Calculated properties

| Crystal | Case | Theory | Remark | M_tot per cell [μB] | Maximum spin magnetic moment on a single atom [μB] |
|---|---|---|---|---|---|
| melilite-type Sr2CuSi2O7 | potassium dopant on a strontium site, 1/8 substitution | vdW-DF-C09 | doubtful: the moment doesn't fit the electron count, so bands are partly filled on this k-mesh | 4.546 | 0.634 |